[r²SCAN+D4] copper silver oxide CuAgO [Cmcm] (remark: doubtful: the cell and its end members may not have kept one structure): energy of mixing from Cu2O and Ag2O in the Cmcm structure = -88.98 meV/atom